DFT results

compound, symmetry, case, functional, remark, result
oxygen vacancy in amorphous In–Ga–Zn–O (In:Ga:Zn = 4:1:1), -, -, HISS, a learned potential made the glass; not checked against measurements, "standard deviation among sites of the lowest single-hop migration barrier of the vacancy, charge state +2 0.23 eV"
substitutional C at a lattice site 0.7 Å below the stepped Rh(211) surface, -, C does not stay on-site when relaxed, rev-vdW-DF2, "metastable, as a structure with a displaced host atom lies lower", vertical position of C above the clean surface's outermost atoms -2.04 Å; C offset from the lattice site 1.73 Å; shortest C–Rh distance 1.95 Å; Bader charge on C -0.46 e; max. host atom displacement 0.14 Å
SiBr4 adsorbed on bare anatase TiO2(101), -, "coverage 0.86 per nm², intact", r²SCAN+rVV10, "at best metastable, as a reacted form is lower in r2SCAN+rVV10", "min. d(Br–Ti), adsorbate Br to surface Ti 2.62 Å; min. d(Si–O), adsorbate Si to surface O 1.67 Å; largest Δr(Br–Si) upon adsorption 0.339 Å"
an isolated pair of neutral Se and Tl atoms, -, "lowest electronic state found, relative to the separate atoms", scalar-relativistic MP2, "not checked against measurements; lacks spin-orbit coupling, which matters here", interatomic potential at 1.8 Å 4.215 eV; interatomic potential at 2 Å -0.272 eV; interatomic potential at 2.2 Å -2.013 eV
CH2CHCCH(a) → CH2CHCC(a) + H(a) on the Cu(111) facet, -, -, harmonic transition-state theory on RPBE//rev-vdW-DF2, -, "log10(kf/s⁻¹) at 200 °C 1.6; log10(kf/s⁻¹) at 300 °C 3.9; log10(kf/s⁻¹) at 400 °C 5.6; 300 °C reverse rate constant per site at unit coverages, log10(k/s⁻¹) 4.7; log₁₀ of the surface reaction probability per collision from the gas phase at 300 °C -10.4"
amorphous Al2O3 on amorphous InGaZn4O7, -, "O vacancy with added 2 F (charge 0; 0.9 Å into the amorphous Al2O3 from the interface; nearest its centre are F at 0.8 Å, Al at 1.5 Å and F at 1.7 Å) in a stack", PBEsol on HSE06 geometries, atoms' shifts narrowly missed their lab check; one small model of the interface, change in initial-state Al 2p binding energy caused by the defect at one atom 3.6 Å from its centre 0.08 eV; change in initial-state Zn 2p binding energy caused by the defect at one atom 3.7 Å from its centre 0.00 eV; change in initial-state O 1s binding energy caused by the defect at one atom 3.8 Å from its centre -0.01 eV; change in initial-state O 1s binding energy caused by the defect at one atom 3.9 Å from its centre -0.67 eV; change in initial-state O 1s binding energy caused by the defect at one atom 4.0 Å from its centre 0.05 eV; change in initial-state O 1s binding energy caused by the defect at one atom 4.1 Å from its centre 0.00 eV
"amorphous SiO2 with a methylated surface, used as a model of SiOCH, having 2.8 Si-CH3 and 1.4 OH per square nanometer", -, "reaction OH* + BuSH → SBu* + H2O (BuSH = butanethiol), cell footprint 1.45 nm², gas pressure set to 10 Pa", transition-state theory on ωB97M-V//r²SCAN+rVV10, r2SCAN+rVV10 missed its lab check on sticking probabilities; one patch of a glass that a learned potential made; the slab may have a lower form; with estimated vibrations, "Arrhenius Ea of the reaction from the adsorbed state at 250 °C 1.77 eV; log10 k_fwd (k_fwd in s⁻¹, adsorbed reactant) at 250 °C -5.5; log10(k_−1/s⁻¹) for the reverse step at 250 °C 2.8; log10 of the reactive uptake coefficient at 250 °C -16.2"
bare W(110), -, "(cyclopentadienyl)trimethoxohafnium adsorbed on a full inhibitor layer of bis(dimethylamino)dimethylsilane (bound by SiMe2(NMe2)2 → SiC4H12N* + C2H6N*; 1.3 per nm²), 1.48 nm² cell", r²SCAN+rVV10, not checked against measurements, molecular ΔE_ads (negative for binding) -0.66 eV
the gas-phase dissociative electron attachment e⁻ + ReO2Cl → ReOCl + O⁻, -, -, CCSD(T)//ωB97X-D3(BJ), not checked against measurements; some of this molecule's thresholds have a large triples correction, thermodynamic threshold (T = 0 K) 5.45 eV
gaseous CuI, -, name: copper monoiodide, PBE0-D3(BJ)//ωB97X-D3(BJ), "not checked against measurements; probably a little low, as the bonds to iodine come out too short", EA_v 1.36 eV; anion VDE 1.53 eV
C, Fd-3m, "N on C's site next to interstitial H, in its lowest form at each charge", DFT (r2SCAN), -, "relaxation volume in charge state +1 with the Fermi level at the valence band maximum 4.6 Å3; Ω_rel for q = +1 with EF at the conduction-band minimum 5.5 Å3; strain derivative of the defect formation energy, dE_f/dε, for biaxial tension in the (001) plane, q = +1, EF at the VBM -233 meV/%; dE_f/dε for uniaxial stress ∥ [110] (ε > 0 in tension, q = +1, EF = E_VBM, min. over orientations) -225 meV/%; max ∂E_form/∂ε for [110] uniaxial stress, tension positive, maximum taken over orientations, charge state q = +1, εF = VBM -5 meV/%"
gaseous BMe(OMe)2, -, name: dimethoxy(methyl)borane, binary-encounter-Bethe (BEB) theory on Hartree-Fock orbitals with an ωB97M-V threshold, not checked against measurements, "kiz (Maxwellian, Te = 2 eV) 1.3e-16 m³/s; kiz (Maxwellian, Te = 3 eV) 1.4e-15 m³/s; kiz (Maxwellian, Te = 5 eV) 1.2e-14 m³/s; kiz (Maxwellian, Te = 10 eV) 7.3e-14 m³/s"
Ge (germanium), Fd-3m, "under uniaxial tension along [221], all other stress components relaxed", RPBE, the same calculation in r2SCAN missed its lab check, ideal strength in tension (first peak of the true stress vs. strain curve) 11.0 GPa
monoclinic hafnium oxide, P21/c, "tantalum substituting for hafnium (TaHf), lowest formation energy configuration for each q", hybrid DFT (HSE06), not checked against measurements, "relaxation volume in charge state +1 with the Fermi level at the valence band maximum -3.7 Å3; Ω_rel for q = +1 with EF at the conduction-band minimum -3.7 Å3; strain derivative of the defect formation energy, dE_f/dε, for biaxial tension in the (001) plane, q = +1, EF at the VBM 101 meV/%; strain derivative of the defect formation energy under uniaxial tension along [100], charge state +1, Fermi level at the VBM 59 meV/%"
c-indium oxide, -, "sulfur substituting for oxygen (SO), charge-neutral", DFT (r2SCAN), -, d(S–In) to the closest In atom 2.35 Å; spring constant for stretching between sulfur and the closest indium atom 10.7 eV/Å²; 2nd shortest S-In interatomic distance around S 2.43 Å; bond-stretching force constant between sulfur and its 2nd closest indium atom 7.8 eV/Å²; 3rd shortest S–In interatomic distance 2.44 Å; spring constant for stretching between sulfur and the 3rd closest indium atom 7.3 eV/Å²
Ru self-diffusion along the Σ7 (21-30)[0001] symmetric tilt grain boundary in hcp Ru, -, -, DFT (r2SCAN), this method missed its lab check; may depend on the cell's width, Ru self-interstitial Em ∥ [4-510] 2.84 eV